First-principles data

Q: What does rev-vdW-DF2 give for the reaction SiCl3N(CH3)2* → SiCl2N(CH3)2* + Cl* on Si-terminated C49-TiSi2(021) (axes a < c < b) (remark: not checked against measurements)?
A: The reaction energy (each species adsorbed separately) is -1.07 eV.